* Ca/Zr co-doped BaTiO3 perovskite (4 Ca replacing Ba and 4 Zr replacing Ti per 8 f.u.), single SQS, relaxed to zero stress: HSE06 on r2SCAN+rVV10 geometries (remark: not checked against measurements; the perovskite cell's tilts and polarity may come from its cation order) formation energy relative to 0.5 perovskite BaTiO3 + 0.5 perovskite CaZrO3 162.3 meV per formula unit